Q: What does BLYP give for ordered Mg<sub>0.5</sub>Hg<sub>0.5</sub>Se [R3m]?
A: The calculated width of the largest electronic gap close to E<sub>F</sub> is 0.282 eV and the calculated ε(lowest unoccupied) − ε(highest occupied) is 0.282 eV.